Simulation summary

At the DFT (PBEsol) level, MnCoPtNi (space group Imma) shows a mean nearest-neighbour (NN) distance of manganese for a coordination number of 12 of 2.572 angstrom.

According to DFT-LDA, La2In9Ga3 (space group Cm) (remark: doubtful: it includes the strain energy of another functional's geometry) has a formation enthalpy of -0.32 eV/atom.